At the PBEsol level, Zn2SeTe (space group No. 160) (remark: doubtful: it includes the strain energy of another functional's geometry) shows a heat of formation of -0.5 eV/atom.

At the MACE-MPA-0+D3(BJ) (machine-learned potential) level, Al8Te2Se3S3 (space group P3m1) shows a heat of formation of -0.6 eV/atom.

According to PBEsol, W3CP2 (space group No. 155) has a heat of formation of -0.2 eV/atom.

At the PET-MAD-S 1.6 (machine-learned potential) level, Sc2InBN4 (space group No. 10) shows a heat of formation of -1.0 eV/atom.